Simulation summary

| compound | symmetry | functional | remark | energy of mixing ΔE_mix (reference states: BaCu2O3 and CdCu2O3, both in space group Cmmm) [meV atom⁻¹] |
|---|---|---|---|---|
| BaCdCu4O6 | C2/m, #12 | PBEsol+D3(BJ) | doubtful: it includes the strain energy of another functional's geometry | 38.17 |